{"compound": "single copper adatom on the (111) surface of aluminum whose outermost layer is 25 at.% copper", "method": "RPBE", "remark": "not checked against measurements; the adatom is partly embedded, or the surface buckles under it; the added element's arrangement is assumed", "E_a for hopping along the fast-diffusion direction [eV]": 0.539, "surface exchange barrier [eV]": 0.339}
{"compound": "isolated Co adatom on Cu(111) whose top layer contains Ga at a fraction of 1/4", "method": "PBEsol", "remark": "not checked against measurements; the added element's arrangement is assumed", "E_a for hopping along the fast-diffusion direction [eV]": 0.055}
{"compound": "Mo/Au(111) (single adatom, 1.5% biaxial compression)", "method": "r2SCAN+rVV10", "remark": "not checked against measurements; the adatom is metastable, as it's lower once it enters or rearranges the surface", "E_a for hopping along the fast-diffusion direction [eV]": 0.053}